* cubic Ti2CrRu (Fm-3m, cubic): r2SCAN meta-GGA density 7.056 g/cm³, mean distance to the nearest neighbour 2.669 Å, lattice constant a 6.164 Å, mean distance from the Ti site to its 8 nearest neighbours 2.669 Å